ZnSe, Ti dopant on a Zn site; hybrid DFT (HSE06); shortest Ti–Se separation, defect charge +2 2.40 Å; Ti displacement from the ideal lattice site, charge state +2 0.06 Å; shortest Ti–Se separation, defect charge +1 2.48 Å; Ti displacement from the ideal lattice site, charge state +1 0.07 Å; shortest Ti–Se separation, defect charge 0 2.53 Å; Ti displacement from the ideal lattice site, charge state 0 0.04 Å